Calculations on interstitial O in a non-crystalline In-Ga-Zn mixed oxide (In:Ga:Zn = 1:1:4 by moles of metal) (charge 0, as a peroxide ion, with O bonded to Ga at 1.87 Å, Zn at 2.01 Å, and O bonded to In at 2.10 Å, Ga at 2.16 Å) with r2SCAN (remark: a learned potential made the glass; the holes would rather be in the valence band) yield a d_O–O of 1.478 Å, a highest harmonic LVM wavenumber of the defect in a rigid host of 892 1/cm and an average Bader charge of those O atoms of -0.70 e.